| Compound | Symmetry | Theory | Result |
|---|---|---|---|
| Ce1 Mn1 O6 Pb2 | C2/m, #12 | r2SCAN+U | Bader partial charge averaged over Pb sites 1.38 e; Bader partial charge averaged over Ce sites 2.34 e; Bader partial charge averaged over Mn sites 2.03 e; Bader partial charge averaged over O sites -1.19 e |
| Al3 Cu1 Hf3 Ni2 | P-62m, #189 | r2SCAN | Im ε_inter at ħω = 3 eV 16; Im ε_inter at ħω = 5 eV 8.1 |
| Ni2 Ta1 Te3 | P2₁/m, #11 | r2SCAN+rVV10 | electric field gradient V_zz at Ta -11.1 ×10²¹ V/m²; EFG asymmetry parameter η at the Ta site 0.03; magnitude of the Ta quadrupole coupling constant 852 MHz; highest ν_NQR(Ta) 182 MHz |
| La2 Pt2 Y3 | C2/m, #12 | r2SCAN | formation energy -0.81 eV/atom |
| Cl1 Cs1 H6 N2 | C2/c, #15 | r2SCAN+rVV10 | electron effective mass along b 0.47 m_0; m_e* (12° from [101]) 0.50 m_0; m_e* (8° from [10−1]) 0.52 m_0 |
| Au3 P1 Sr2 | Fmmm, #69 | r2SCAN | resistivity × MFP, worst axis 107 ×10⁻¹⁶ Ω m² |
| Rb2PbCl6 | Fm-3m | r2SCAN+rVV10 | shortest Pb–Cl distance 2.53 Å; shortest Rb–Cl distance 3.58 Å |
| Ca1 Ge1 Ir2 Ti1 | I-4m2, #119 | r2SCAN | Im ε_inter at ħω = 3 eV 13; Im ε_inter at ħω = 5 eV 11 |
| Al2 O1 Ti3 | P4₁32, #213 | r2SCAN | L* 77; CIE 1976 a* coordinate 0.00; CIELAB b* 2; CIELAB chroma C* 2 |
| La2IrS | R-3m | r2SCAN+rVV10 | n(S 3p) per atom summed over filled states 4.6; centroid of the occupied S 3p PDOS (E_F = 0) -3.94 eV |
| Ca2RuZn3 | R-3m | r2SCAN | spectral reflectance R(λ) at 450 nm 61 %; spectral reflectance R(λ) at 550 nm 58 %; spectral reflectance R(λ) at 633 nm 57 %; spectral reflectance R(λ) at 650 nm 57 % |
| Mg2SnSiN4 | I-42m | r2SCAN | electric field gradient V_zz at Mg -1.32 ×10²¹ V/m²; EFG asymmetry parameter η at the Mg site 0.00; magnitude of the Mg quadrupole coupling constant 6.33 MHz; highest ν_NQR(Mg) 1.90 MHz; electric field gradient V_zz at Sn 10.2 ×10²¹ V/m²; EFG asymmetry parameter η at the Sn site 0.00 |
| Si1 V2 | Pnma, #62 | r2SCAN | Bader partial charge averaged over V sites 0.73 e; Bader partial charge averaged over Si sites -1.46 e |
| RbK2BiCl6 | R3 | r2SCAN shifted to the HSE06 gap with spin–orbit coupling | n(0) 1.73; electronic contribution to the dielectric constant 2.99; index of refraction at 589 nm 1.78; birefringence in the long-wavelength limit 0.010; Δn at 589 nm 0.012; reciprocal dispersive power 17 |
| MgCu4Zn3 | P4/mmm | r2SCAN | L* 81; CIE 1976 a* coordinate 20; CIELAB b* 13; CIELAB chroma C* 24 |
| Ag1 Dy1 Sn1 | P6₃mc, #186 | r2SCAN | L* 79; CIE 1976 a* coordinate 0.00; CIELAB b* 8; CIELAB chroma C* 8 |
| Cu1 O8 Ta2 Zn2 | C2/c, #15 | r2SCAN shifted to the HSE06 gap | n(0) 2.02; electronic contribution to the dielectric constant 4.06; index of refraction at 589 nm 2.05; birefringence in the long-wavelength limit 0.069; Δn at 589 nm 0.075; reciprocal dispersive power 37 |
| SrAgAs | I41md | r2SCAN+rVV10 | spectral reflectance R(λ) at 450 nm 44 %; spectral reflectance R(λ) at 550 nm 47 %; spectral reflectance R(λ) at 633 nm 43 %; spectral reflectance R(λ) at 650 nm 42 % |
| Cr3 Na3 Se8 V1 | R-3m, #166 | r2SCAN | ω_p 0.67 eV; RMS Fermi velocity 1.26 ×10⁵ m/s; ρ·λ 166 ×10⁻¹⁶ Ω m²; smallest principal plasma frequency 0.15 eV; largest principal plasma frequency 0.81 eV; product of bulk resistivity and mean free path (ρ_0λ) along the optimal axis 115 ×10⁻¹⁶ Ω m² |
| Fe2 Ra1 Se4 | I4/m, #87 | r2SCAN+rVV10 | m_e* (DOS) 5.6 m_0; effective density of states in the conduction band at 300 K 3.3e+20 cm⁻³; separation between the lowest conduction band and the next one of the same spin 0.05 eV; effective mass of a hole (m*_h) 1.5 m_0; hole density-of-states effective mass 5.9 m_0; N_v at 300 K 3.6e+20 cm⁻³ |
| S2 Se1 Sr3 | Immm, #71 | r2SCAN+rVV10 | shear modulus 34.2 GPa; elastic modulus 83.9 GPa; Poisson's coefficient ν 0.23; calculated density 3.97 g cm⁻³; incompressibility K 51.5 GPa; Ranganathan–Ostoja-Starzewski anisotropy index 0.60 |
| Ga1 N1 V3 | Pm-3m, #221 | r2SCAN | unscreened intraband plasma energy 2.34 eV; lowest volume plasmon energy E_p 15.39 eV; α_s (opaque sample) 46 %; luminous transmittance of a 10 nm thick film 22 %; average interband ε₂ between 800 and 2500 nm 34 |
| Ni8 Te1 | I4/mmm, #139 | r2SCAN | magnetic moment per atom 0.45 Bohr magnetons per atom |
| Ca1 Ni2 Si1 | P6₃/mmc, #194 | r2SCAN | magnitude of the Ni quadrupole coupling constant 15.2 MHz; highest ν_NQR(Ni) 7.62 MHz; electric field gradient V_zz at Si 5.77 ×10²¹ V/m²; EFG asymmetry parameter η at the Si site 0.00 |
| Ca5Pu3N8 | R-3m | r2SCAN | average volume per atom 14.8 Å³/atom |
| C2 Ta1 Ti1 | R-3m, #166 | r2SCAN | Bader partial charge averaged over Ti sites 1.79 e; Bader partial charge averaged over Ta sites 2.04 e; Bader partial charge averaged over C sites -1.92 e |
| Br1 Na1 O2 Se1 | P2₁/m, #11 | r2SCAN | energy above the convex hull 53 meV/atom; E_coh 3.22 eV/atom; calculated density 3.90 g cm⁻³ |
| Ba1 Ge2 La1 | Cmcm, #63 | r2SCAN | ω_p 1.56 eV; RMS Fermi velocity 3.50 ×10⁵ m/s; ρ·λ 76.5 ×10⁻¹⁶ Ω m²; smallest principal plasma frequency 1.41 eV; largest principal plasma frequency 1.77 eV; product of bulk resistivity and mean free path (ρ_0λ) along the optimal axis 62.1 ×10⁻¹⁶ Ω m² |
| Ce2 Rb3 S6 Sc1 | C2/m, #12 | r2SCAN+rVV10 | n(S 3p) per atom summed over filled states 4.9; barycentre of the filled part of the S 3p band referenced to the valence band edge E_v -3.21 eV |
| C₂₀H₂₀AgF₆N₄Sb | I-4, #82 | r2SCAN+rVV10 | shortest C–H distance 1.08 Å; shortest C–N distance 1.34 Å; shortest Sb–F distance 1.89 Å; shortest Ag–N distance 2.30 Å |
| Mg1 Y5 | C2/m, #12 | r2SCAN | Y 4d partial density of states at the Fermi level per eV per Y atom 1.35 |
| Ba5 Bi2 O2 | C2/m, #12 | r2SCAN+rVV10 | m_e* (23° from [101]) 0.51 m_0; m_e* (8° from [10−1]) 1.0 m_0; electron effective mass along b 4.5 m_0 |